First-principles data

VAg5Zn4 (P4/mmm) by HSEsol -> theoretical bandgap 0.00 eV
MgAlInS2Te2 (C2) by PBEsol+D3(BJ) -> ΔEf -0.75 eV per atom
Pt2RhCo4Ni intermetallic (P4/mmm, No. 123) by MACE-MPA-0 (machine-learned potential) -> lowest Γ-point phonon frequency excluding acoustic modes (imaginary reported as negative) 89.45 cm-1
Ru2RhNi2Ti5 intermetallic (R-3m, No. 166) by SevenNet-l3i5 (machine-learned potential) -> ΔEf -0.64 eV per atom
HfTaSnTe6 (hafnium tantalum tin telluride) (P3m1, No. 156), uniaxially strained by +2% along [11-20] by HSE06+D3(BJ) -> density of states N(E) averaged over approximately EF ± 0.2 eV 0.253 states/eV per atom
Y3In5 intermetallic (Cmmm, No. 65) by LDA -> density of states N(E) averaged over approximately EF ± 0.2 eV 0.535 states/eV per atom
NbMo6 (Fmmm) by LDA -> theoretical bandgap 0.00 eV
HoAs2O4I (P4/mmm, No. 123) by GGA-PBEsol -> mass density 6.984 g/cm³, mean NN distance 2.243 angstrom, a 3.669 angstrom, length of lattice vector c 8.933 angstrom, mean As-site bond distance (CN = 4) 2.043 angstrom
HfWS2Se2 (Cm, No. 8) by rVV10 -> mass density 7.423 g/cm³, mean NN distance 2.530 angstrom, a 13.58 angstrom, unit-cell edge length b 3.511 angstrom, length of lattice vector c 6.108 angstrom, interaxial angle β in the conventional cell 116.1 degrees
C6H8O4 (P1) by HSE06+D3 -> theoretical bandgap 4.75 eV
KHSeO3 (P-1, No. 2) by TM -> theoretical bandgap 4.39 eV
CaLaIrPt intermetallic (Amm2, No. 38) by TM -> cell volume per atom 23.1 Å^3/atom
Ta5Ga3 intermetallic (I4/mcm, No. 140), (110) biaxial strain, ε = +0.8% by GAM -> density of states N(E) averaged over approximately EF ± 0.4 eV 0.603 states/eV per atom
Ca2V3O8 (calcium vanadium oxide) (C2/m, No. 12), (001) biaxial strain, ε = +1.5% by HSE06 -> maximum first-shell bond length around calcium 2.460 angstrom, lattice strain perpendicular to the (001) planes -1.325 %
Li4Zn3 intermetallic (I4/mmm, No. 139) by r²SCAN -> cell volume per atom 15.3 Å^3/atom
Pd2NiPtGe2 (palladium nickel platinum germanide) (P-4m2, No. 115) by GGA-PBEsol -> cell volume per atom 14.4 Å^3/atom
Al2TeO6 (P-31m, No. 162), (11-20) biaxial strain, ε = +1.5% by HSE03 -> theoretical bandgap 3.25 eV
Sc3TiPd4 intermetallic (I4/mmm, No. 139) by GGA-PBEsol -> density of states N(E) averaged over approximately EF ± 0.2 eV 0.941 states/eV per atom
Rb2SnSe2O8 (R-3m) by WC -> electron effective mass 0.60 mₑ
Hf2W2C3 (hafnium tungsten carbide) (C2/m, No. 12) by GGA-PBEsol -> density of states N(E) averaged over approximately EF ± 0.2 eV 0.403 states/eV per atom
La2Au6In intermetallic (Fm-3m, No. 225) by GGA-PBEsol -> cell volume per atom 22.8 Å^3/atom
W2V2STe7 (P3m1, No. 156), (0001) biaxial strain, ε = -1% by r2SCAN+rVV10 -> net spin moment 0.16 μB/atom
Ba3Zn2Pb2Si2 (barium zinc lead silicide) (Cm, No. 8) by r²SCAN -> mass density 6.127 g/cm³, mean NN distance 2.844 angstrom, a 12.89 angstrom, unit-cell edge length b 4.553 angstrom, length of lattice vector c 9.395 angstrom, interaxial angle β in the conventional cell 94.87 degrees
alpha-SnO (P4/nmm), +2.4% shear strain between [001] and [110] by rVV10 -> strain energy 0.793 meV atom⁻¹, σ_shear 0.571 GPa